Relaxed structures from a DFT study of these cases:
- a layer of atomic N on the Mo(111) surface; 9.7 N atoms/nm²
- subsurface interstitial N under the Mo(111) surface
- inward diffusion of N at the Mo(111) surface
- outward diffusion of N at the Mo(111) surface
- the transition state for diffusion of N into the Mo(111) surface

They can include metastable forms, forms that only their symmetry keeps from distorting, and reference structures, such as a clean host or a free molecule. Many lattices were held, and may come from another functional. Learned potentials proposed many of the starting structures, and made any amorphous part.

A slab (36 Mo and 5 N atoms), relaxed in rev-vdW-DF2 with the first 9 atoms held:
41
Lattice="7.7127 0 0 -3.8564 6.6794 0 0 0 23.5" pbc="T T F"
Mo 2.571 0 5.5
Mo -1.286 2.227 5.5
Mo 2.571 4.453 5.5
Mo 5.142 0 6.409
Mo 1.286 2.227 6.409
Mo -2.571 4.453 6.409
Mo 0 0 7.318
Mo 3.856 2.227 7.318
Mo 0 4.453 7.318
Mo -1.283 2.228 8.086
Mo 2.571 4.456 8.081
Mo -1.285 6.675 8.069
Mo 1.284 2.228 9.055
Mo 5.143 4.449 9.078
Mo 1.294 6.679 9.068
Mo 0.002 0 9.977
Mo 3.864 2.237 9.957
Mo 0.008 4.45 9.987
Mo -1.28 6.678 10.832
Mo -1.275 2.228 10.922
Mo 2.566 4.448 10.922
Mo 5.169 0.013 11.763
Mo 1.28 2.23 11.755
Mo 5.124 4.435 11.813
Mo 3.933 2.253 12.716
Mo -0.029 4.365 12.795
Mo 3.802 6.619 12.81
Mo 2.544 0.031 13.388
Mo -1.255 2.22 13.725
Mo 2.565 4.421 13.715
Mo 1.412 2.008 14.328
Mo 1.115 6.576 14.388
Mo -2.587 4.678 14.762
N -0.589 5.411 14.756
Mo 3.942 2.318 15.341
Mo 0.391 3.957 15.549
Mo 7.24 0.21 15.648
N -0.136 2.091 15.729
N 2.311 3.396 15.65
N 5.314 1.043 15.948
N 4.484 5.466 16.291

A slab (36 Mo and 5 N atoms), relaxed in rev-vdW-DF2 with the first 9 atoms held:
41
Lattice="7.7127 0 0 -3.8564 6.6794 0 0 0 23.5" pbc="T T F"
Mo 2.571 0 5.5
Mo -1.286 2.227 5.5
Mo 2.571 4.453 5.5
Mo 5.142 0 6.409
Mo 1.286 2.227 6.409
Mo -2.571 4.453 6.409
Mo 0 0 7.318
Mo 3.856 2.227 7.318
Mo 0 4.453 7.318
Mo -1.28 2.228 8.088
Mo 2.568 4.457 8.09
Mo -1.289 6.678 8.071
Mo 5.146 0.001 9.07
Mo 1.285 2.223 9.051
Mo 5.135 4.451 9.065
Mo 3.861 2.23 9.961
Mo -0.006 4.452 9.982
Mo 3.85 6.672 9.985
Mo -1.272 2.226 10.896
Mo 2.566 4.46 10.918
Mo -1.287 6.661 10.878
Mo 1.289 2.226 11.739
Mo 5.114 4.464 11.824
Mo 1.296 6.663 11.788
Mo 3.887 2.222 12.701
Mo -0.005 4.379 12.83
Mo 3.776 6.654 12.844
Mo 2.61 0.017 13.496
Mo 6.375 2.231 13.589
Mo 2.571 4.393 13.729
Mo 1.308 1.993 14.268
Mo -2.536 4.595 14.443
Mo 1.131 6.538 14.438
N -0.501 5.275 14.832
N -3.027 6.662 14.834
Mo 3.987 2.334 15.335
N 2.294 3.361 15.555
Mo 0.345 3.747 15.761
Mo 7.048 1.09 15.925
N 5.138 0.903 16.168
N -0.263 2.534 17.048

A slab (36 Mo and 5 N atoms), relaxed in rev-vdW-DF2 with the first 9 atoms held:
41
Lattice="7.7127 0 0 -3.8564 6.6794 0 0 0 23.5" pbc="T T F"
Mo 2.571 0 5.5
Mo -1.286 2.227 5.5
Mo 2.571 4.453 5.5
Mo 5.142 0 6.409
Mo 1.286 2.227 6.409
Mo -2.571 4.453 6.409
Mo 0 0 7.318
Mo 3.856 2.227 7.318
Mo 0 4.453 7.318
Mo -1.283 2.225 8.081
Mo 2.567 4.458 8.091
Mo -1.285 6.677 8.068
Mo 1.286 2.228 9.055
Mo 5.13 4.45 9.073
Mo 1.287 6.675 9.079
Mo 3.856 2.234 9.959
Mo -0.008 4.448 9.981
Mo 3.855 6.666 9.984
Mo -1.278 2.222 10.883
Mo 2.574 4.459 10.945
Mo -1.303 6.664 10.859
Mo 1.275 2.234 11.731
Mo 5.117 4.448 11.85
Mo 1.286 6.677 11.767
Mo 3.873 2.22 12.72
Mo 0.018 4.42 12.793
Mo 3.74 6.638 12.854
Mo 2.575 0.02 13.427
Mo 6.389 2.264 13.567
Mo 2.589 4.335 13.817
Mo 1.321 1.977 14.311
Mo 1.167 6.544 14.446
Mo -2.501 4.661 14.563
N -0.483 5.355 14.733
N -3.01 6.653 14.862
Mo 4.081 2.332 15.432
N -1.631 3.013 15.632
Mo 0.301 3.761 15.595
Mo 6.922 0.943 15.718
N 2.303 3.225 15.682
N 5.042 0.746 16.281

A slab (36 Mo and 5 N atoms), relaxed in rev-vdW-DF2 with the first 9 atoms held:
41
Lattice="7.7127 0 0 -3.8564 6.6794 0 0 0 23.5" pbc="T T F"
Mo 2.571 0 5.5
Mo -1.286 2.227 5.5
Mo 2.571 4.453 5.5
Mo 5.142 0 6.409
Mo 1.286 2.227 6.409
Mo -2.571 4.453 6.409
Mo 0 0 7.318
Mo 3.856 2.227 7.318
Mo 0 4.453 7.318
Mo -1.279 2.228 8.089
Mo 2.57 4.455 8.089
Mo -1.29 6.677 8.067
Mo 1.282 2.226 9.051
Mo 5.134 4.45 9.062
Mo 1.29 6.677 9.066
Mo 3.863 2.228 9.958
Mo -0.004 4.46 9.988
Mo 3.849 6.678 9.988
Mo -1.282 2.223 10.912
Mo 2.558 4.467 10.915
Mo -1.279 6.672 10.866
Mo 1.273 2.233 11.741
Mo 5.171 0.005 11.819
Mo 5.133 4.46 11.809
Mo 3.885 2.268 12.684
Mo -0.028 4.353 12.82
Mo 3.816 6.658 12.814
Mo 2.652 0.041 13.473
Mo 6.385 2.197 13.714
Mo 2.526 4.447 13.698
Mo 1.336 2.011 14.291
Mo -2.521 4.626 14.421
Mo 1.123 6.512 14.467
N -0.524 5.287 14.841
N -2.924 6.659 14.768
Mo 3.912 2.437 15.239
N 5.522 1.35 15.645
N 2.251 3.43 15.568
Mo 0.342 3.786 15.782
Mo -0.344 1.05 16.035
N -0.053 2.494 17.141

A slab (36 Mo and 5 N atoms), relaxed in rev-vdW-DF2 with the first 9 atoms held:
41
Lattice="7.7127 0 0 -3.8564 6.6794 0 0 0 23.5" pbc="T T F"
Mo 2.571 0 5.5
Mo -1.286 2.227 5.5
Mo 2.571 4.453 5.5
Mo 5.142 0 6.409
Mo 1.286 2.227 6.409
Mo -2.571 4.453 6.409
Mo 0 0 7.318
Mo 3.856 2.227 7.318
Mo 0 4.453 7.318
Mo 6.424 2.228 8.088
Mo 2.569 4.459 8.096
Mo -1.286 6.678 8.071
Mo 1.292 2.235 9.043
Mo 5.13 4.453 9.07
Mo 1.293 6.674 9.077
Mo 3.849 2.245 9.976
Mo 0.009 4.453 9.989
Mo 3.834 6.646 9.968
Mo 6.409 2.243 10.887
Mo -1.272 6.666 10.872
Mo 2.575 4.468 10.989
Mo 1.19 2.108 11.657
Mo 5.168 0.084 11.812
Mo -2.531 4.511 11.827
Mo 3.88 2.363 12.793
N 2.081 3.587 12.816
Mo 0.123 4.45 12.878
Mo 3.796 6.668 12.863
Mo 2.628 0.039 13.453
Mo -1.297 2.278 13.589
Mo 1.454 2.097 14.331
Mo -2.465 4.616 14.518
Mo 2.594 4.556 14.451
Mo 1.119 6.653 14.541
N 0.94 0.06 14.833
N -0.481 5.321 14.843
Mo 4.101 2.437 15.573
Mo 7.046 1.013 15.687
Mo 0.303 3.753 15.731
N 2.28 3.207 15.989
N 5.201 1.053 16.346

A slab (36 Mo and 5 N atoms), relaxed in rev-vdW-DF2 with the first 9 atoms held:
41
Lattice="7.7127 0 0 -3.8564 6.6794 0 0 0 23.5" pbc="T T F"
Mo 2.571 0 5.5
Mo -1.286 2.227 5.5
Mo 2.571 4.453 5.5
Mo 5.142 0 6.409
Mo 1.286 2.227 6.409
Mo -2.571 4.453 6.409
Mo 0 0 7.318
Mo 3.856 2.227 7.318
Mo 0 4.453 7.318
Mo -1.285 2.233 8.084
Mo 2.568 4.449 8.092
Mo -1.292 6.676 8.071
Mo 1.279 2.235 9.06
Mo 5.129 4.441 9.057
Mo 1.283 6.673 9.068
Mo 3.853 2.218 9.986
Mo 0.003 4.457 10.001
Mo 3.825 6.673 9.958
Mo 2.586 0.003 10.809
Mo 6.408 2.213 10.899
Mo 2.541 4.467 10.959
Mo 1.274 2.258 11.773
Mo 5.113 4.426 11.763
Mo 1.293 6.677 11.896
Mo -3.792 6.636 12.639
Mo 3.788 2.304 12.793
Mo -0.059 4.36 12.846
Mo -1.287 6.65 13.347
Mo 6.342 2.238 13.588
N 2.258 6.603 13.811
Mo 2.397 4.562 14.044
Mo 1.352 1.971 14.406
Mo -2.631 4.568 14.431
N -2.914 6.648 14.649
Mo 4.501 0.067 14.892
N -0.731 5.274 14.923
Mo 6.938 0.729 15.56
Mo 3.962 2.613 15.581
Mo 0.161 3.726 15.649
N 2.134 3.348 15.769
N 5.207 1.313 16.385

A slab (36 Mo and 5 N atoms), relaxed in rev-vdW-DF2 with the first 9 atoms held:
41
Lattice="7.7127 0 0 -3.8564 6.6794 0 0 0 23.5" pbc="T T F"
Mo 2.571 0 5.5
Mo -1.286 2.227 5.5
Mo 2.571 4.453 5.5
Mo 5.142 0 6.409
Mo 1.286 2.227 6.409
Mo -2.571 4.453 6.409
Mo 0 0 7.318
Mo 3.856 2.227 7.318
Mo 0 4.453 7.318
Mo 2.568 0.002 8.078
Mo -1.281 2.224 8.083
Mo 2.569 4.456 8.095
Mo 5.138 0.001 9.071
Mo 1.284 2.222 9.058
Mo 5.138 4.452 9.058
Mo 7.7 0.005 9.995
Mo 3.863 2.227 9.965
Mo -0.011 4.465 9.977
Mo 6.424 2.213 10.895
Mo 2.58 4.476 10.895
Mo -1.298 6.672 10.879
Mo 1.281 2.196 11.729
Mo 5.063 4.482 11.785
Mo 5.154 0.021 11.859
Mo 3.781 2.179 12.722
Mo 0.174 4.408 12.695
Mo 7.557 0.02 12.981
N -1.665 4.468 13.51
Mo 6.247 2.436 13.594
Mo -1.329 6.63 13.585
Mo 2.606 4.452 13.709
Mo 1.327 2.116 14.304
Mo 1.023 6.617 14.635
N 0.733 0.232 15.03
Mo -2.534 4.957 15.193
Mo 4.004 2.56 15.455
Mo 0.375 4.075 15.543
N -0.708 5.735 15.528
N 2.279 3.48 15.633
Mo 6.888 1.315 15.749
N 5.072 1.152 16.308

A slab (36 Mo and 5 N atoms), relaxed in rev-vdW-DF2 with the first 9 atoms held:
41
Lattice="7.7127 0 0 -3.8564 6.6794 0 0 0 23.5" pbc="T T F"
Mo 2.571 0 5.5
Mo -1.286 2.227 5.5
Mo 2.571 4.453 5.5
Mo 5.142 0 6.409
Mo 1.286 2.227 6.409
Mo -2.571 4.453 6.409
Mo 0 0 7.318
Mo 3.856 2.227 7.318
Mo 0 4.453 7.318
Mo 2.568 0.001 8.082
Mo -1.278 2.225 8.085
Mo 2.569 4.459 8.089
Mo 1.282 2.229 9.046
Mo 5.137 4.453 9.078
Mo 1.285 6.668 9.071
Mo 3.871 2.232 9.943
Mo -0.014 4.474 9.988
Mo -3.853 6.673 10.002
Mo 6.425 2.215 10.878
Mo 2.582 4.468 10.911
Mo -1.318 6.654 10.885
Mo 1.27 2.241 11.711
Mo 1.329 6.667 11.834
Mo -2.6 4.509 11.876
Mo 3.805 2.116 12.583
Mo 0.057 4.46 12.737
Mo 7.64 0.053 12.935
Mo -1.357 2.417 13.546
Mo 2.628 0.06 13.568
Mo 2.652 4.462 13.73
N 4.607 3.592 13.762
Mo 1.387 2.129 14.279
Mo 1.148 6.637 14.577
Mo -2.377 5.009 14.94
N 0.821 0.241 14.968
Mo 4.058 2.484 15.393
Mo 0.408 4.114 15.487
N -0.593 5.78 15.452
Mo 6.949 1.306 15.707
N 2.289 3.394 15.654
N 5.138 1.188 16.346

A slab (36 Mo and 5 N atoms), relaxed in rev-vdW-DF2 with the first 9 atoms held:
41
Lattice="7.7127 0 0 -3.8564 6.6794 0 0 0 23.5" pbc="T T F"
Mo 2.571 0 5.5
Mo -1.286 2.227 5.5
Mo 2.571 4.453 5.5
Mo 5.142 0 6.409
Mo 1.286 2.227 6.409
Mo -2.571 4.453 6.409
Mo 0 0 7.318
Mo 3.856 2.227 7.318
Mo 0 4.453 7.318
Mo 6.424 2.224 8.084
Mo 2.563 4.459 8.092
Mo -1.296 6.677 8.054
Mo 1.277 2.224 9.054
Mo 5.131 4.455 9.066
Mo 1.317 6.675 9.056
Mo 3.836 2.26 9.975
Mo -0.021 4.422 9.999
Mo 3.801 6.677 10.022
Mo 2.739 0.002 10.745
Mo 6.348 2.242 10.913
Mo 2.48 4.443 10.966
Mo 1.178 2.171 11.765
Mo 5.028 4.504 11.818
N -2.841 6.675 11.822
Mo 1.238 6.673 11.824
Mo 3.813 2.234 12.775
Mo -0.083 4.403 12.857
Mo 2.44 0.009 13.4
Mo 3.575 6.556 13.368
Mo 6.29 2.309 13.611
Mo 2.444 4.303 13.765
Mo 1.258 1.972 14.414
Mo 0.999 6.674 14.535
Mo -2.587 4.636 14.638
N -0.6 5.414 14.807
N -3.112 6.637 15.211
Mo 3.94 2.497 15.498
Mo 0.233 3.823 15.61
N 2.182 3.362 15.725
Mo 6.922 1.139 15.875
N 5.038 1.04 16.286

A slab (36 Mo and 5 N atoms), relaxed in rev-vdW-DF2 with the first 9 atoms held:
41
Lattice="7.7127 0 0 -3.8564 6.6794 0 0 0 23.5" pbc="T T F"
Mo 2.571 0 5.5
Mo -1.286 2.227 5.5
Mo 2.571 4.453 5.5
Mo 5.142 0 6.409
Mo 1.286 2.227 6.409
Mo -2.571 4.453 6.409
Mo 0 0 7.318
Mo 3.856 2.227 7.318
Mo 0 4.453 7.318
Mo -1.303 2.266 8.055
Mo 2.569 4.452 8.081
Mo -1.285 6.671 8.065
Mo 1.334 2.231 9.066
Mo 5.128 4.428 9.121
Mo 1.261 6.638 9.077
Mo -0.089 0.16 9.821
Mo 3.903 2.147 10.008
Mo 0.048 4.373 10.026
Mo -1.213 2.137 10.937
Mo -1.288 6.546 10.919
Mo 2.663 4.392 11.004
N 4.507 5.467 10.994
Mo 1.363 2.126 11.785
Mo 1.348 6.572 11.798
Mo -2.36 4.116 12.108
Mo 3.947 2.041 12.8
Mo 0.201 4.238 12.892
Mo 3.9 6.397 12.879
Mo -1.133 6.5 13.515
Mo 6.533 2.006 13.679
Mo 2.679 4.168 13.948
Mo 1.419 1.766 14.402
Mo 1.288 6.371 14.495
Mo -2.349 4.348 14.631
N -0.389 5.141 14.891
N -2.865 6.404 14.855
Mo 4.162 2.103 15.503
Mo 7.078 0.639 15.738
Mo 0.52 3.635 15.692
N 2.414 3.019 15.776
N 5.231 0.752 16.381

A slab (36 Mo and 5 N atoms), relaxed in rev-vdW-DF2 with the first 9 atoms held:
41
Lattice="7.7127 0 0 -3.8564 6.6794 0 0 0 23.5" pbc="T T F"
Mo 2.571 0 5.5
Mo -1.286 2.227 5.5
Mo 2.571 4.453 5.5
Mo 5.142 0 6.409
Mo 1.286 2.227 6.409
Mo -2.571 4.453 6.409
Mo 0 0 7.318
Mo 3.856 2.227 7.318
Mo 0 4.453 7.318
Mo -1.24 6.678 8.038
Mo -1.285 2.23 8.073
Mo 2.567 4.454 8.082
Mo 1.267 2.265 9.063
Mo 5.121 4.412 9.071
Mo 1.27 6.673 9.127
Mo -3.652 6.672 9.83
Mo 3.773 2.236 10.011
Mo -0.094 4.451 10.035
N 6.315 0.013 10.929
Mo 6.31 2.169 10.933
Mo -1.37 6.676 10.92
Mo 2.453 4.524 10.987
Mo 1.163 2.261 11.77
Mo 4.991 4.452 11.846
Mo 0.911 6.667 12.112
Mo 3.656 2.289 12.805
Mo -0.219 4.35 12.887
Mo 3.547 6.638 12.857
Mo 6.138 2.228 13.641
Mo -1.532 6.671 13.56
Mo 2.282 4.415 13.919
Mo 1.096 1.983 14.35
Mo 4.923 4.572 14.523
Mo 0.806 6.522 14.68
N -3.315 6.613 14.861
N -0.846 5.296 14.964
Mo 3.8 2.39 15.498
N 2.026 3.267 15.726
Mo 0.076 3.765 15.701
Mo 6.756 1.023 15.762
N 4.928 1.068 16.397

A slab (36 Mo and 5 N atoms), relaxed in rev-vdW-DF2 with the first 9 atoms held:
41
Lattice="7.7127 0 0 -3.8564 6.6794 0 0 0 23.5" pbc="T T F"
Mo 2.571 0 5.5
Mo -1.286 2.227 5.5
Mo 2.571 4.453 5.5
Mo 5.142 0 6.409
Mo 1.286 2.227 6.409
Mo -2.571 4.453 6.409
Mo 0 0 7.318
Mo 3.856 2.227 7.318
Mo 0 4.453 7.318
Mo -1.278 2.214 8.069
Mo 2.578 4.455 8.095
Mo -1.289 6.672 8.073
Mo 1.286 2.213 9.057
Mo 5.117 4.481 9.052
Mo 1.299 6.67 9.066
Mo 3.843 2.198 9.968
Mo 0.042 4.448 9.979
Mo -3.833 6.639 10.05
Mo -1.371 2.393 10.77
Mo -1.218 6.616 10.854
Mo 2.595 4.37 10.961
Mo 1.254 2.103 11.78
Mo 1.392 6.628 11.811
N 7.164 0.939 11.879
Mo 5.13 4.404 11.858
Mo 3.922 2.133 12.774
Mo 0.067 4.371 12.812
Mo 3.74 6.335 13.38
Mo -1.195 6.578 13.434
Mo -1.192 2.141 13.59
Mo 2.562 4.153 13.786
Mo 1.461 1.8 14.441
Mo 1.181 6.523 14.532
Mo -2.386 4.466 14.582
N -0.413 5.22 14.809
N -2.834 6.504 15.1
Mo 4.146 2.314 15.48
Mo 0.408 3.645 15.599
N 2.366 3.183 15.729
Mo 7.03 0.921 15.822
N 5.178 0.908 16.352

A slab (36 Mo and 5 N atoms), relaxed in rev-vdW-DF2 with the first 9 atoms held:
41
Lattice="7.7127 0 0 -3.8564 6.6794 0 0 0 23.5" pbc="T T F"
Mo 2.571 0 5.5
Mo -1.286 2.227 5.5
Mo 2.571 4.453 5.5
Mo 5.142 0 6.409
Mo 1.286 2.227 6.409
Mo -2.571 4.453 6.409
Mo 0 0 7.318
Mo 3.856 2.227 7.318
Mo 0 4.453 7.318
Mo -1.281 2.22 8.092
Mo 2.573 4.453 8.095
Mo -1.289 6.678 8.069
Mo 5.143 0.008 9.036
Mo 1.272 2.233 9.084
Mo 5.146 4.439 9.083
Mo -0.005 0.008 9.996
Mo 3.879 2.242 9.975
Mo -0.03 4.409 9.952
Mo 2.526 0.022 10.857
Mo 2.623 4.445 10.936
Mo -1.255 2.242 10.997
Mo 1.192 6.509 11.588
Mo 1.337 2.307 11.819
Mo -2.561 4.532 11.873
N 5.851 1.199 12.774
Mo 3.974 2.288 12.825
Mo 0.058 4.498 12.817
Mo 7.609 0.066 12.974
Mo 2.625 0.098 13.427
Mo 2.605 4.438 13.792
Mo -1.152 2.586 14.009
Mo 5.125 0.115 14.438
Mo 1.433 2.069 14.496
Mo -2.519 4.742 14.559
N -0.4 5.529 14.794
N 0.995 0.09 14.866
Mo 4.112 2.495 15.547
N 2.407 3.468 15.741
Mo 0.538 4.115 15.662
Mo 7.012 0.901 15.816
N 5.118 1.034 16.356

A slab (36 Mo and 5 N atoms), relaxed in rev-vdW-DF2 with the first 9 atoms held:
41
Lattice="7.7127 0 0 -3.8564 6.6794 0 0 0 23.5" pbc="T T F"
Mo 2.571 0 5.5
Mo -1.286 2.227 5.5
Mo 2.571 4.453 5.5
Mo 5.142 0 6.409
Mo 1.286 2.227 6.409
Mo -2.571 4.453 6.409
Mo 0 0 7.318
Mo 3.856 2.227 7.318
Mo 0 4.453 7.318
Mo 2.569 -0.001 8.065
Mo -1.28 2.233 8.085
Mo 2.571 4.452 8.093
Mo 1.29 6.669 9.042
Mo 1.297 2.231 9.062
Mo 5.126 4.445 9.081
Mo 3.847 2.256 9.966
Mo 0.018 4.447 9.985
Mo 3.844 6.656 9.981
Mo -1.248 2.23 10.899
Mo -1.317 6.647 10.868
Mo 2.577 4.447 11.015
Mo 5.074 0.159 11.683
Mo 1.288 2.136 11.748
Mo -2.515 4.403 11.843
Mo 3.882 2.223 12.785
Mo 0.126 4.342 12.831
N 2.021 5.353 12.783
Mo 3.771 6.508 12.919
Mo -1.209 6.618 13.451
Mo 6.432 2.186 13.62
Mo 2.725 4.172 14.255
Mo 1.377 1.903 14.368
Mo 1.226 6.5 14.443
Mo -2.421 4.486 14.518
N -0.422 5.225 14.816
N -2.887 6.552 14.806
Mo 4.136 2.2 15.565
Mo 7.022 0.764 15.69
Mo 0.377 3.684 15.681
N 2.316 3.023 15.922
N 5.145 0.768 16.324

A slab (36 Mo and 5 N atoms), relaxed in rev-vdW-DF2 with the first 9 atoms held:
41
Lattice="7.7127 0 0 -3.8564 6.6794 0 0 0 23.5" pbc="T T F"
Mo 2.571 0 5.5
Mo -1.286 2.227 5.5
Mo 2.571 4.453 5.5
Mo 5.142 0 6.409
Mo 1.286 2.227 6.409
Mo -2.571 4.453 6.409
Mo 0 0 7.318
Mo 3.856 2.227 7.318
Mo 0 4.453 7.318
Mo 2.573 0 8.069
Mo -1.282 2.226 8.091
Mo 2.567 4.454 8.101
Mo 5.129 4.449 9.05
Mo 1.284 2.236 9.063
Mo 1.285 6.666 9.078
Mo 3.848 2.24 9.98
Mo 0.033 4.45 9.983
Mo 3.84 6.661 9.984
Mo 2.555 0.013 10.862
Mo 6.418 2.191 10.894
Mo 2.558 4.465 11.011
Mo -2.426 4.449 11.695
Mo 5.068 0.037 11.812
Mo 1.202 2.189 11.753
Mo 3.754 2.32 12.805
Mo 0.02 4.393 12.831
N 3.573 4.444 12.839
Mo 3.67 6.571 12.885
Mo 2.541 0.002 13.445
Mo 6.324 2.196 13.582
Mo 1.284 1.989 14.389
Mo -2.601 4.556 14.417
Mo 2.369 4.468 14.457
Mo 0.988 6.587 14.555
N -0.653 5.244 14.84
N -3.006 6.63 14.81
Mo 3.977 2.397 15.585
Mo 6.895 0.869 15.65
Mo 0.137 3.704 15.709
N 2.131 3.117 15.988
N 5.059 1.039 16.375

A slab (36 Mo and 5 N atoms), relaxed in rev-vdW-DF2 with the first 9 atoms held:
41
Lattice="7.7127 0 0 -3.8564 6.6794 0 0 0 23.5" pbc="T T F"
Mo 2.571 0 5.5
Mo -1.286 2.227 5.5
Mo 2.571 4.453 5.5
Mo 5.142 0 6.409
Mo 1.286 2.227 6.409
Mo -2.571 4.453 6.409
Mo 0 0 7.318
Mo 3.856 2.227 7.318
Mo 0 4.453 7.318
Mo 2.573 0.001 8.081
Mo -1.282 2.224 8.085
Mo 2.571 4.462 8.099
Mo 5.128 4.459 9.049
Mo 1.296 2.228 9.075
Mo 1.287 6.66 9.081
Mo 3.839 2.25 9.962
Mo 0.049 4.442 9.973
Mo 3.863 6.665 9.999
Mo 6.428 2.188 10.816
Mo 2.574 0.02 10.883
Mo 2.554 4.472 11.031
Mo -2.357 4.481 11.685
Mo 5.068 0.015 11.805
Mo 1.19 2.22 11.832
Mo 3.732 2.285 12.714
Mo 0.033 4.438 12.9
N 3.743 4.468 12.862
Mo 3.705 6.535 12.931
Mo 6.229 2.244 13.404
Mo 2.537 0.081 13.528
Mo 2.313 4.374 14.205
Mo 0.968 1.976 14.513
Mo -2.492 4.324 14.494
N 7.01 0.761 14.703
Mo 1.176 6.592 14.667
N -0.738 5.38 14.886
Mo 3.569 2.208 15.417
N 1.984 3.247 15.927
Mo 6.265 2.105 16.01
Mo 0.185 4.066 15.975
N 4.678 0.998 16.44

A slab (36 Mo and 5 N atoms), relaxed in rev-vdW-DF2 with the first 9 atoms held:
41
Lattice="7.7127 0 0 -3.8564 6.6794 0 0 0 23.5" pbc="T T F"
Mo 2.571 0 5.5
Mo -1.286 2.227 5.5
Mo 2.571 4.453 5.5
Mo 5.142 0 6.409
Mo 1.286 2.227 6.409
Mo -2.571 4.453 6.409
Mo 0 0 7.318
Mo 3.856 2.227 7.318
Mo 0 4.453 7.318
Mo -1.28 2.225 8.082
Mo 2.564 4.458 8.095
Mo -1.291 6.675 8.089
Mo -2.565 4.468 9.047
Mo 5.127 0.002 9.089
Mo 1.301 2.215 9.07
Mo 3.839 2.201 9.926
Mo 0.019 0.005 10.007
Mo -0.002 4.47 9.987
Mo -1.242 2.209 10.834
Mo 2.56 4.501 10.898
Mo 2.587 0.015 10.998
Mo 5.048 4.327 11.677
Mo 1.296 2.303 11.819
Mo 5.209 0.048 11.867
Mo 3.871 2.298 12.682
Mo 0.068 4.524 12.766
N -1.818 5.711 12.8
Mo -3.784 6.634 12.999
Mo 6.372 2.313 13.448
Mo 2.63 4.484 13.663
Mo 2.874 0.348 13.985
Mo 1.218 2.202 14.485
Mo -2.034 4.528 14.601
N -0.407 0.94 14.773
Mo 5.363 0.124 14.922
Mo 3.998 2.605 15.342
N -0.588 5.887 15.527
N 2.369 3.635 15.583
Mo 0.587 4.425 15.899
Mo -1.042 2.413 16.062
N 5.1 1.328 16.466

A slab (36 Mo and 5 N atoms), relaxed in rev-vdW-DF2 with the first 9 atoms held:
41
Lattice="7.7127 0 0 -3.8564 6.6794 0 0 0 23.5" pbc="T T F"
Mo 2.571 0 5.5
Mo -1.286 2.227 5.5
Mo 2.571 4.453 5.5
Mo 5.142 0 6.409
Mo 1.286 2.227 6.409
Mo -2.571 4.453 6.409
Mo 0 0 7.318
Mo 3.856 2.227 7.318
Mo 0 4.453 7.318
Mo -1.28 2.222 8.079
Mo 2.561 4.455 8.089
Mo -1.283 6.678 8.076
Mo 1.301 2.219 9.066
Mo -2.574 4.46 9.06
Mo 1.281 6.671 9.075
Mo 3.862 2.234 9.951
Mo -0.007 4.445 9.999
Mo -3.841 6.652 9.963
Mo -1.27 2.248 10.815
Mo 2.578 4.445 10.934
Mo -1.275 6.634 10.899
Mo 1.292 2.239 11.77
Mo 1.278 6.637 11.77
Mo -2.545 4.455 11.874
Mo 7.638 0.091 12.686
Mo 3.826 2.117 12.658
Mo 0.215 4.413 12.981
Mo 6.286 2.273 13.438
Mo -1.268 6.612 13.577
Mo 2.875 4.344 13.759
N -3.033 5.36 13.761
Mo 1.208 2.043 14.459
N -0.432 0.826 14.624
Mo 1.472 6.59 14.57
Mo -1.935 4.159 14.911
N -0.253 5.455 14.915
Mo 3.953 2.183 15.299
N 2.465 3.369 15.614
Mo 0.705 4.075 15.933
Mo -1.008 2.036 16.135
N 5.079 0.966 16.336
